We ran r²SCAN on LaSbTe (Pnma) (remark: the crystal is unstable) and found that its energy required to release solid Te is 1.31 eV per atom.

When LaAsTe (Pnma) is calculated with r²SCAN, the energy required to release solid Te is 0.84 eV per atom.